Al-site Sb (Sb<sub>Al</sub>) in AgAlO<sub>2</sub> (P6<sub>3</sub>/mmc) (substituted fraction x = 1/8) was studied in DFT (r2SCAN), where its a equals 2.904 Å, its lattice parameter c equals 12.84 Å, its average distance from the dopant site to its 6 nearest neighbors equals 1.993 Å and its ΔV/V (per-atom volumes) equals 6.474 %.
Within DFT (r2SCAN), Ni<sub>2</sub>Cu<sub>4</sub>Al (R3m) is found to have an a of 2.570 Å, a lattice parameter c of 42.45 Å, a volumetric mass density of 8.180 g cm⁻³, a mean distance to the closest neighbouring atom of 2.488 Å and a closest atom–atom distance of 2.434 Å.